Calculated properties

| formula | space group | case | method | remark | result |
|---|---|---|---|---|---|
| monoclinic HfO2 | P21/c | N on O's site next to Zr on Hf's site, charge 0, spin 1/2, on the O site with 3 Hf at a mean 2.08 Å, about C1 symmetry, nucleus: O with 3 Hf at 2.05 to 2.13 Å, 2.79 Å from the atom with the most spin | HSE06 | this charge is never the stable one | isotropic ¹⁷O HFCC -6.96 MHz; axial component of the ¹⁷O hyperfine tensor, (A∥ − A_iso)/2 -4.55 MHz; Voronoi spin population of the atom 0.026 electrons; l = 0 projected spin population in the atom's PAW sphere 0.001 electrons; p-orbital spin population in the atom's PAW sphere 0.022 electrons |
| beta-Si3N4 | P63/m | Mg on Si's site next to Si on N's site, charge -1, on the N site with 3 Si at 1.73 Å, atom: N with 2 Si at 1.63 to 1.64 Å and 1 Mg at 1.94 Å, 1.9 Å from the defect | HSE06 ΔSCF on r²SCAN geometries | such values missed their lab check | N 1s core-level shift relative to the same site in the perfect crystal -2.41 eV; N 1s core-level binding energy shift relative to the average over N sites in the perfect crystal -2.31 eV |
| SiO2 | #152 | mode I cleavage on (01-11), α-quartz structure, cut between atomic planes 0.94 Å apart, with O outermost on both sides | r²SCAN | the indices depend on the axes' setting, which may be turned 180° about c from the usual one | max. atomic magnetic moment (rigid opening displacement δ = 1.9 Å) 0.38 μ_B; max. atomic magnetic moment (rigid opening displacement δ = 2.6 Å) 0.50 μ_B; max. atomic magnetic moment (rigid opening displacement δ = 3.6 Å) 0.54 μ_B; largest local moment μ_max in the unrelaxed, widely separated halves 0.55 μ_B |
| TiSi | Pnma | Rh migration by the vacancy mechanism, on Si's site, paired with a vacancy of Si, axes b < c < a | r²SCAN | not checked against measurements | Eb(solute–vacancy), with Eb > 0 for attraction 0.32 eV |
| NiSi | #62 | Zr randomly substituted for Si, 12.0 per 100 lattice sites, or 24% of the Si sites | PBEsol | the lattice partly rebuilt itself on relaxing; a cell changed shape, which a film might not allow; not fully relaxed | atomic RMSD from ideal lattice sites 0.81 Å; greatest principal strain in any simulation cell with respect to the perfect crystal of equal volume, uncertain by ≤2 points 9.5 % |
| HfSiO4 | #141 | Y_Hf-H_i associate, charge -1, spin 1/2, about C1 symmetry, nucleus: O with 1 Si at 1.62 Å, 1 Hf at 2.14 Å and 1 Y at 2.25 Å, 1.99 Å from the atom with the most spin | HSE06 | this charge is never the stable one | p-orbital spin population in the atom's PAW sphere 0.057 electrons |
| free-standing monolayer h-BN with a 21.8° tilt boundary of pentagons and heptagons, with N-N bonds | - | in a periodic sheet of 96 atoms | HSE06-D3(BJ) on r²SCAN+rVV10 geometries | - | calculated gap between the filled and empty levels at Γ 4.17 eV |
| monoclinic Ga2O3 | - | Br_O defect, on the O site with 3 Ga neighbours at a mean 1.91 Å, net spin 1 μB at charge +2 and 0 μB at charge +1 | HISS | one charge is never the lowest (negative U); the carrier changes its orbital on the way; such barriers missed their lab check, and real ones can be far lower | classical thermal barrier for electron capture from the 1D configuration-coordinate model, starting charge state +2 1.64 eV; Marcus barrier for electron capture in charge state +2 1.90 eV |
| polar orthorhombic (Pca21) HfO2 with Sc on 6.25% of the cation sites and compensating vacancies on 1.56% of the O sites | - | (001) film at -1% biaxial strain, one quasi-random Hf30Sc2O63 cell, uniform polarization reversal through the tetragonal structure | HSE06 on r²SCAN+rVV10 geometries | not checked against measurements | polarization switching barrier 62.4 meV per formula unit |
| gaseous SiF4(py) | - | name: tetrafluoro(pyridine)silicon | binary-encounter-Bethe (BEB) theory on G0W0 levels//ωB97X-D3(BJ) | not checked against measurements | total ionization cross section at an incident electron energy of 12 eV 0.183 Å²; total ionization cross section at an incident electron energy of 15 eV 1.04 Å²; total ionization cross section at an incident electron energy of 20 eV 4.20 Å²; total ionization cross section at an incident electron energy of 30 eV 10.2 Å²; total ionization cross section at an incident electron energy of 50 eV 16.3 Å²; total ionization cross section at an incident electron energy of 70 eV 18.3 Å² |
| rhombohedral LaAlO3 | R-3c | Ca on La's site next to interstitial H, in its lowest form at each charge | HSEsol | the pair may not be bound; not checked against measurements | E(0/2-) - E_VBM 4.63 eV |
| periclase (MgO) | - | Nb_Mg defect, net spin 1 μB at charge +2 and 2 μB at charge +1 | r²SCAN | the carrier changes its orbital on the way; from an extrapolated curve; such barriers missed their lab check, and real ones can be far lower | classical thermal barrier for electron capture from the 1D configuration-coordinate model, starting charge state +2 0.49 eV; classical barrier for hole capture at charge state +1 (configuration-coordinate diagram) 0.57 eV |
| amorphous mixed oxide of indium, gallium and zinc in the atomic proportions 3:2:1 | - | O atom (bonded to 2 In and 2 Zn at 1.93 to 2.29 Å) (the higher in coupling of 2 such), defect-free, quenched sample 7 | HSE06 on r²SCAN geometries | such values missed their lab check; a learned potential made the glass | C_Q (e²qQ/h) of ¹⁷O 2.41 MHz |
| fluorine-on-oxygen substitutional defect in amorphous indium-gallium-zinc oxide (In:Ga:Zn molar ratio of 3:1:2) | - | at an O site originally bonded to In at 2.10 Å, In at 2.18 Å, In at 2.21 Å, In at 2.27 Å | r²SCAN | a learned potential made the glass; not checked against measurements; one site in one model | Fermi level, counted upwards from the conduction band minimum, at which the ion takes two electrons and parts into a neutral O vacancy and a distant ion (charge +1) 1.05 eV |
| ordered Mg0.75Cd0.25Te | #215 | Sb_Mg defect, an ordered alloy | HSE06 | - | distance between Sb and its nearest neighbor Te in the +2 charge state 2.86 Å; Sb off-site displacement, q = +2 0.01 Å; distance between Sb and its nearest neighbor Te in the 0 charge state 2.93 Å; Sb off-site displacement, q = 0 0.84 Å; distance between Sb and its nearest neighbor Te in the -1 charge state 2.98 Å; Sb off-site displacement, q = -1 1.08 Å |
| baddeleyite (ZrO2) | - | Hf_Zr-O_i associate, charge +1, spin 1/2, about C1 symmetry, nucleus: O with 3 Zr at 2.07 to 2.15 Å and 1 O at 2.23 Å, 2.23 Å from the atom with the most spin | r²SCAN on HSE06 geometries | this charge is never the stable one | ¹⁷O CQ -2.17 MHz; Voronoi spin population of the atom 0.192 electrons |
| thermally activated (plasma-free) ALD of CoSi2 on CoSi2(110) exposing both Co and Si, half-cycles in the order CoCl2, SiH4 | - | doses: 10 Pa for 2 s then 100 Pa for 10 s, with 5 s purges | a mean-field microkinetic model on rev-vdW-DF2 (worse than guessing on published processes) | this model missed its lab check; growth may be false or begin too cold, as the functionals may put it too far downhill; growth from the precursor alone may be false; unlimited, CVD-like growth from an endless supply of gas; the amount may depend on the film's assumed reach | net Co atom uptake per ALD cycle at 300 °C 49 atoms/nm²; net Si atom uptake per ALD cycle at 300 °C 97 atoms/nm²; net Co atom uptake per ALD cycle at 400 °C 61 atoms/nm²; net Si atom uptake per ALD cycle at 400 °C 120 atoms/nm² |
| Nb4N3 | #139 | vacancy-assisted Ag migration, on Nb's site, paired with a vacancy of Nb, rich limits set by the pure elements or spontaneous vacancies, ignoring other compounds | PBEsol on r²SCAN geometries | the same calculation in r2SCAN missed its lab check; diffusion in real samples may be far faster | diffusion activation energy at the equilibrium vacancy concentration under Nb-rich conditions 5.38 eV; diffusion activation energy at the equilibrium vacancy concentration under N-rich conditions 3.35 eV |
| 3C-SiC | F-43m | Mg on Si's site, net spin 3 μB at charge +1 and 2 μB at charge 0 | DD-r²SCAN | - | E(+/0) - E_VBM 0.60 eV; E_CBM - E(+/0) 2.00 eV |
| zinc-blende Si0.5Ge0.5 | - | Co_Si defect, an ordered alloy, charge 0, spin 1/2, about C3v symmetry, nucleus: Co with 4 Ge at 2.35 to 2.40 Å, part of the defect and with the most spin | r²SCAN on HSE06 geometries | may be spin-contaminated | Voronoi spin population of the atom 1.614 electrons |
| bixbyite In2O3 | Ia-3 | N on O's site next to a vacancy of O, net spin 1 μB at charge +2 and 0 μB at charge +1, in a metastable form at charge +1 | HSE06 | one charge is never the lowest (negative U) | E(2+/+) - E_VBM 1.22 eV; E_CBM - E(2+/+) 1.39 eV |
| Ti₂AlN (titanium aluminum nitride) | P6₃/mmc, #194 | Bi substituting for Al | r²SCAN | - | partial charge on bismuth from Bader analysis -1.35 e; Bi magnetic moment 0 μ_B; trace of the relaxation volume tensor 6.1 Å³; closest Bi-Ti contact 2.85 Å; closest Bi-Al contact 3.11 Å |
| cubic GaSb | - | Ba_Ga defect | r²SCAN+rVV10 with HSE06 band edges | an unsure finite-size correction; not converged with the cell's size; a charge may not be stable; unreliable, as a larger cell changes the relaxation energy greatly; this method missed its lab check on levels | structural relaxation energy after a defect of charge 0 captures an electron 0.31 eV; mean phonon energy of the q → q − 1 electron-capture transition with q = 0 14 meV |
| germanium–germanium bond cleavage of GeH(OH)2–GeH3 by HF with H3O⁺ in water, modelling germanium | - | 3 further explicit waters, etchant at 1 mol/L, its parts already together, associative path | ωB97M-V/SMD//B3LYP-D4 | this method missed its lab check | electronic energy of the post-reaction complex with respect to the separated reactants -60.1 kJ/mol |
| ordered Mg0.125Zn0.875Se | #216 | Y_Zn defect, an ordered alloy, on the 4b site with 4 Se neighbours at a mean 2.47 Å | DD-RSH-CAM | - | distance between Y and its nearest neighbor Se in the +1 charge state 2.69 Å; Y off-site displacement, q = +1 0.04 Å |
| peracetic acid oxidation of the Ge-H bond of the germanium model cluster Ge(GeH3)F2-H in water | - | 3 further explicit waters, etchant at 1 mol/L, an alternative to the lowest path found, one-step oxidation | PBE0-D3(BJ)/SMD//B3LYP-D4 | this method missed its lab check; ωB97M-V's barriers for Ge and SiGe are far above those from measured etch rates | Gibbs free energy barrier at 25 °C (largest rise from the reactants or any preceding minimum) 107.6 kJ/mol |
| diamond (C) | - | Ge_C-H_i associate, net spin 1 μB at charge 0 and 0 μB at charge -1, in a metastable form at charge 0 | r²SCAN | the pair isn't bound at some charges | mass-weighted displacement ΔQ between charge states 0 and -1 0.42 amu^½ Å; maximum atomic displacement between charge states 0 and -1 0.04 Å |
| α-GaN | - | In_Ga-Zn_Ga associate, charge -1, atom: In with 4 N at 2.08 to 2.12 Å, part of the defect | HSE06 ΔSCF on r²SCAN geometries | such values missed their lab check, which had only other elements | In 3d BE shift referenced to the indium-on-gallium defect with charge 0 -0.49 eV |
| Hf-doped 2H-MoTe2 (P63/mmc) with 4.17% of Mo sites substituted (5.4×10²⁰ cm⁻³) | - | bulk layered crystal, periodic array of neutral dopants, at the undoped r2SCAN+rVV10 lattice, site symmetry mm2, no spin-orbit coupling | TASK on r²SCAN+rVV10 geometries | not checked against measurements; another form is close in energy, and other methods may prefer it | Hf contribution to the conduction band minimum 0.5 %; Ec(minority spin) − Ec(majority spin) 0.082 eV |
| Co(CH2CCH2)(CO)2* dissociation into Co(CH2CCH2)(CO)* and CO* on Co(0001) | - | - | RPBE//rev-vdW-DF2 | this method puts whole depositions too far uphill | ΔrE for separately adsorbed species -0.43 eV |
| rutile SnO2 | P42/mnm | Ga on Sn's site next to Ga on Sn's site, charge -1, spin 1/2, about Cs symmetry, nucleus: Sn with 6 O at 2.06 to 2.09 Å, 4.76 Å from the atom with the most spin, mean of 2 alike | HSE06 | - | Voronoi spin population of the atom 0.000 electrons |
| CH3CH2OH* dissociation to CH2CH2OH* + H* on PF3/Rh(111) with 3.0 PF3 species/nm² | - | 1.01 nm² cell | RPBE//rev-vdW-DF2 | - | reverse activation barrier from the separately adsorbed products 0.60 eV; ΔEa,app (covered − clean), with gas-phase reference states 0.09 eV |